crystal, symmetry, functional, result
AlPtPr, "Pnma, no. 62", r²SCAN, mean on site force constant (Pr) 109 N/m; mean on site force constant (Pt) 95 N/m; mean on site force constant (Al) 93 N/m
In2BaAs2, "P2/m, no. 10", r2SCAN+rVV10, mean on site force constant (Ba) 66 N/m; mean on site force constant (In) 106 N/m; mean on site force constant (As) 109 N/m
BaGe2O5, "Cmce, no. 64", r²SCAN, mean on site force constant (Ba) 119 N/m; mean on site force constant (Ge) 472 N/m; mean on site force constant (O) 242 N/m
Pt3Ca2O8, "C2/m, no. 12", r²SCAN, mean on site force constant (Ca) 128 N/m; mean on site force constant (Pt) 675 N/m; mean on site force constant (O) 237 N/m
TiLaSbO6, "P312, no. 149", r²SCAN, mean on site force constant (La) 138 N/m; mean on site force constant (Ti) 337 N/m; mean on site force constant (Sb) 598 N/m; mean on site force constant (O) 208 N/m
Hf2ZrPt4Sb4, I-42m, r²SCAN, mean on site force constant (Hf) 210 N/m; mean on site force constant (Zr) 212 N/m; mean on site force constant (Pt) 179 N/m; mean on site force constant (Sb) 161 N/m
AlFeGd3S7, "P6_3, no. 173", r²SCAN, mean on site force constant (Gd) 113 N/m; mean on site force constant (Fe) 69 N/m; mean on site force constant (Al) 219 N/m; mean on site force constant (S) 121 N/m
IrCoZnO6, "P-31c, no. 163", r2SCAN+U, mean on site force constant (Zn) 89 N/m; mean on site force constant (Co) 430 N/m; mean on site force constant (Ir) 694 N/m; mean on site force constant (O) 230 N/m
Ba3ZrSn2O9, P-3m1, r²SCAN, mean on site force constant (Ba) 105 N/m; mean on site force constant (Zr) 361 N/m; mean on site force constant (Sn) 410 N/m; mean on site force constant (O) 168 N/m
CsWCl6, C2/c, r2SCAN+U+rVV10, mean on site force constant (Cs) 28 N/m; mean on site force constant (W) 334 N/m; mean on site force constant (Cl) 90 N/m
CuBiOTe, "P4/nmm, no. 129", r²SCAN, mean on site force constant (Bi) 102 N/m; mean on site force constant (Cu) 42 N/m; mean on site force constant (O) 97 N/m; mean on site force constant (Te) 93 N/m
orthorhombic RuSrO3, -, r²SCAN, mean on site force constant (Sr) 107 N/m; mean on site force constant (Ru) 407 N/m; mean on site force constant (O) 160 N/m